According to LDA, CuPtO3 [Cmmm] has a density of electronic states g(E) within roughly 0.2 eV on either side of the Fermi level of 0.501 states/eV per atom.